Computed values

Task: estimate the vdW-DF2 result for InGa4AlSb6 in P3m1, no. 156.
Answer: cell volume per atom 34 Å³/atom

Task: estimate the WC result for MgZn3Te4 in P-43m, no. 215.
Answer: cell volume per atom 30 Å³/atom